compound, symmetry, theory, plasma frequency [eV], rms Fermi velocity [×10⁵ m/s], resistivity times mean free path [×10⁻¹⁶ Ω m²], lowest plasma frequency [eV], highest plasma frequency [eV], resistivity times mean free path along best axis [×10⁻¹⁶ Ω m²]
NbRu4Sn3, I4/mmm, r2SCAN meta-GGA, 3.12, 4.53, 25.0, 2.14, 3.50, 19.5